Computed values

r2SCAN run on Zr₂Ni₆Cu [C2/m] finished: bulk modulus K = 190 GPa
r2SCAN run on Y3Ir3Zn [Cmcm] finished: bulk modulus K = 124 GPa
r²SCAN+rVV10 run on ScSbTe [Pnma] finished: bulk modulus K = 69 GPa
r2SCAN run on HfRuRhIn [F-43m] finished: bulk modulus K = 199 GPa
r2SCAN run on Ca₂Pd₄Zn₅ [Fmmm] finished: bulk modulus K = 86 GPa
r2SCAN run on Ba₂Sr₃Al₆ [P6̄m2] finished: bulk modulus K = 33 GPa
r2SCAN run on La₆Zn₅In [Cmmm] finished: bulk modulus K = 48 GPa
r2SCAN run on GdPd₃As₂ [C2/m] finished: bulk modulus K = 131 GPa
r2SCAN run on BaMgZn₂ [Pnma] finished: bulk modulus K = 33 GPa
r2SCAN run on La2AuGe3 [C2/m] finished: bulk modulus K = 81 GPa
r2SCAN run on Mg₃In₅ [I4/mmm] finished: bulk modulus K = 46 GPa
r2SCAN run on Sc₆Sn₂CN [P4/mmm] finished: bulk modulus K = 112 GPa
r2SCAN run on BaSrPtO₃ [C2/m] finished: bulk modulus K = 106 GPa
r2SCAN run on Hf₃NiAl₂C [Fd3̄m] finished: bulk modulus K = 166 GPa
r2SCAN run on Y₃Mg₃PdCuGa [P6̄] finished: bulk modulus K = 67 GPa
r2SCAN run on Lu₂In [P6₃/mmc] finished: bulk modulus K = 64 GPa
r2SCAN run on GdPtP [P-6m2] finished: bulk modulus K = 134 GPa
r2SCAN run on Y2AgGa8 [P4/mmm] finished: bulk modulus K = 73 GPa
r²SCAN+U run on CrTiTaO₆ [P4₂nm] finished: bulk modulus K = 235 GPa
r²SCAN+rVV10 run on Sn6Se5S [C2/m] finished: bulk modulus K = 56 GPa
r2SCAN run on Ti₃NiBi [P2₁/m] finished: bulk modulus K = 104 GPa
r2SCAN run on Sr₂CuAu₄Al₃ [P4̄m2] finished: bulk modulus K = 82 GPa
r²SCAN+U run on NiVO4 [Imma] finished: bulk modulus K = 151 GPa
r2SCAN run on Ca₈Sn₂Ge [C2/m] finished: bulk modulus K = 28 GPa